Calculated properties

Within DFT (LDA), an Ag_Se[0] center in silver selenogallate (AgGaSe₂) (space group P4̄m2, no. 115) (32-atom cell) (remark: doubtful) is found to have a M_tot per cell of 0.001 Bohr magnetons and a maximum site-projected spin moment of 0.000 Bohr magnetons.

A Vac_H[0] center (site 2 of 2) in Cs₂PtH₄ (space group P4₂/mnm, no. 136) (28-atom cell) was studied in mBJ, where its M_tot per cell equals 1 Bohr magnetons and its maximum site-projected spin moment equals 0.285 Bohr magnetons.

A P_Ni center in wolframite-type nickel(II) molybdate (1 in 4) was studied in DFT-PBEsol (remark: not the ground state), where its M_tot per cell equals 5 Bohr magnetons and its maximum site-projected spin moment equals 1.263 Bohr magnetons.

A Te_Se center (site 1 of 3) in Cr₇Se₈ (space group C2/m, no. 12) (1 in 16) was studied in DFT-HSE06, where its M_tot per cell equals 7.157 Bohr magnetons and its maximum site-projected spin moment equals 3.559 Bohr magnetons.

Ti substituting for Y in KYIn2Cl6 (space group R3) (1 in 4) was studied in DFT-PBEsol, where its M_tot per cell equals 1 Bohr magnetons and its maximum site-projected spin moment equals 0.833 Bohr magnetons.

Within DFT-PBEsol, a Vac_Ag[0] center in Cs₂LuAgCl₆ (space group Fm3̄m, no. 225) (40-atom cell) is found to have a M_tot per cell of 1 Bohr magnetons and a maximum site-projected spin moment of 0.138 Bohr magnetons.

Within DFT-r2SCAN, a Luᵢ[0] center in LuWO₄Cl (space group P1̄, no. 2) (28-atom cell) (remark: doubtful: the moment doesn't fit the electron count, so bands are partly filled on this k-mesh) is found to have a M_tot per cell of 2.51 Bohr magnetons and a maximum site-projected spin moment of 1.033 Bohr magnetons.

A neutral Cu interstitial in NaAlPH (space group P63mc) (72-atom cell) was studied in r2SCAN+D3(BJ) (remark: doubtful), where its M_tot per cell equals 0.148 Bohr magnetons and its maximum site-projected spin moment equals 0.001 Bohr magnetons.

An Al_Nb center in cation-ordered rock-salt trilithium niobate (1 in 4) was studied in DFT-r2SCAN, where its M_tot per cell equals 2 Bohr magnetons and its maximum site-projected spin moment equals 0.557 Bohr magnetons.

Ir substituting for Cd in CdCN2 (space group R-3m) (1 in 8) was studied in r2SCAN+rVV10 (remark: doubtful: the moment doesn't fit the electron count, so bands are partly filled on this k-mesh), where its M_tot per cell equals 0.556 Bohr magnetons and its maximum site-projected spin moment equals 0.210 Bohr magnetons.

A Cuᵢ[0] center in Sc₂FeS₄ (space group I4₁/amd, no. 141) (28-atom cell) was studied in HSEsol, where its M_tot per cell equals 15 Bohr magnetons and its maximum site-projected spin moment equals 3.443 Bohr magnetons.

A Ni_Pt center (next to 2 Cu and 10 Pt) in Pt₈Cu (space group I4/mmm, no. 139) (4.17% Ni) was studied in DFT-PBEsol (remark: doubtful), where its M_tot per cell equals 0.834 Bohr magnetons.

Within PBEsol+U+SOC, a Br_Cl center (6-fold site) in Suzuki-type Li₆FeCl₈ (6.25% Br) is found to have a M_tot per cell of 8.005 Bohr magnetons and a maximum site-projected spin moment of 3.710 Bohr magnetons.

Within rev-vdW-DF2, an As_Se center (next to 3 Sn) in HfSnSe₄ (space group P3̄m1, no. 164) (1 in 16) (remark: doubtful: the moment doesn't fit the electron count, so bands are partly filled on this k-mesh) is found to have a M_tot per cell of 0.568 Bohr magnetons and a maximum site-projected spin moment of 0.113 Bohr magnetons.

Within DFT-PBEsol, Pd substituting for Zn in LiNbO3-type ZnSnO3 (space group R3c) (1 in 8) is found to have a M_tot per cell of 1.926 Bohr magnetons and a maximum site-projected spin moment of 1.158 Bohr magnetons.

A Pt_Al center (6-fold site) in sillimanite (Al₂SiO₅) (space group Pnma, no. 62) (1 in 8) was studied in TASK, where its M_tot per cell equals 0.999 Bohr magnetons and its maximum site-projected spin moment equals 0.700 Bohr magnetons.

Within SCAN, Cs₄In₂SeCl₉ (space group Cm, no. 8) (far pair) is found to have a M_tot per cell of 2 Bohr magnetons and a maximum site-projected spin moment of 0.542 Bohr magnetons.

Within r2SCAN+rVV10, a neutral Ca interstitial in Ca2CoPt3Si4 (space group P-4m2) (30-atom cell) (remark: doubtful) is found to have a M_tot per cell of 1.343 Bohr magnetons.

A Se_Al[0] center (site 1 of 2) in ZnAl₂SeTe₃ (space group P1, no. 1) (35-atom cell) was studied in DFT-r2SCAN, where its M_tot per cell equals 1 Bohr magnetons and its maximum site-projected spin moment equals 0.229 Bohr magnetons.

Within DFT-r2SCAN, Ta substituting for Cu in stannite Cu2ZnSiTe4 (space group I-42m) (1 in 10) (remark: doubtful: the moment doesn't fit the electron count, so bands are partly filled on this k-mesh) is found to have a M_tot per cell of 1.25 Bohr magnetons and a maximum site-projected spin moment of 0.671 Bohr magnetons.

A Vac_Al[0] center (next to 4 As) in ordered In₀.₅Al₀.₅P₀.₅As₀.₅ (space group Pmm2, no. 25) (32-atom cell) was studied in WC (remark: doubtful), where its M_tot per cell equals 1.073 Bohr magnetons.

Within DFT-r2SCAN, a Ru_Cd center in cadmium diarsenide (CdAs₂) (space group I4₁22, no. 98) (1 in 8) is found to have a M_tot per cell of 2 Bohr magnetons and a maximum site-projected spin moment of 1.346 Bohr magnetons.

A Vac_P[0] center (site 3 of 7) in In₄Ga₂AlP₇ (space group R3m, no. 160) (42-atom cell) was studied in r2SCAN+D3(BJ)-ATM (remark: doubtful), where its M_tot per cell equals 0.107 Bohr magnetons and its maximum site-projected spin moment equals 0.018 Bohr magnetons.

A Si_In center (site 5 of 5) in ordered In₀.₆₂₅Ga₀.₃₇₅Se (space group P3m1, no. 156) (1 in 15) was studied in r2SCAN+D3(BJ) (remark: doubtful), where its M_tot per cell equals 0.251 Bohr magnetons and its maximum site-projected spin moment equals 0.040 Bohr magnetons.

Within DFT-r2SCAN, a Br_Fe center (site 2 of 2) in beta-iron disilicide (1 in 16) is found to have a M_tot per cell of 1 Bohr magnetons and a maximum site-projected spin moment of 0.483 Bohr magnetons.

Within r2SCAN+D3(BJ)-ATM, an Ir_Si center (site 2 of 5) in 15R-carborundum (1 in 20) (remark: doubtful) is found to have a M_tot per cell of 0.219 Bohr magnetons and a maximum site-projected spin moment of 0.071 Bohr magnetons.

Within DFT-r2SCAN, a Zn_Si center (site 2 of 2) in two-layer pseudowollastonite (monocalcium silicate) (1 in 6) is found to have a M_tot per cell of 2 Bohr magnetons and a maximum site-projected spin moment of 0.754 Bohr magnetons.

Within r2SCAN+rVV10, Cu substituting for Hg in BaPbHgO2Br2 (space group Cm) (1 in 4) is found to have a M_tot per cell of 1 Bohr magnetons and a maximum site-projected spin moment of 0.574 Bohr magnetons.

A Ti_La center in LaCu₃S₃ (space group R3̄, no. 148) (1 in 4) was studied in DFT-PBEsol, where its M_tot per cell equals 1 Bohr magnetons and its maximum site-projected spin moment equals 0.830 Bohr magnetons.

An As_Te center (site 2 of 2) in Cd₇S₂Se₃Te₂ (space group Cm, no. 8) (1 in 6) was studied in DFT-r2SCAN (remark: doubtful), where its M_tot per cell equals 0.179 Bohr magnetons and its maximum site-projected spin moment equals 0.027 Bohr magnetons.

A Ga_Mg center in Mg₆TiO₈ (space group Fm3̄m, no. 225) (1 in 24) was studied in DFT-PBEsol, where its M_tot per cell equals 1 Bohr magnetons and its maximum site-projected spin moment equals 0.231 Bohr magnetons.

A Vac_Sn[0] center in SnCr₂Te₄ (space group I4₁/amd, no. 141) (28-atom cell) was studied in DFT-PBEsol (remark: doubtful: the moment doesn't fit the electron count, so bands are partly filled on this k-mesh), where its M_tot per cell equals 23.2 Bohr magnetons and its maximum site-projected spin moment equals 3.094 Bohr magnetons.